First-principles data

Task: estimate the rVV10 result for trigonal Cd1 Cl6 Sr2 (P-31m) (at a pressure of 1.5 GPa).
Answer: mean atomic volume 27.5 Å³ per atom

Q: What does r²SCAN+rVV10 give for monoclinic Br2 Ge1 I1 (C2/m) (at a pressure of 6 GPa)?
A: The mean atomic volume is 28.2 Å³ per atom.